Simulation summary

According to optB86b-vdW, SnSi7C8 (Pm) (remark: doubtful: it includes the strain energy of another functional's geometry) has a formation energy of -0.09 eV/atom.

At the DFT-PBE level, CuHfN2 (P3m1) shows a formation energy of -0.62 eV/atom.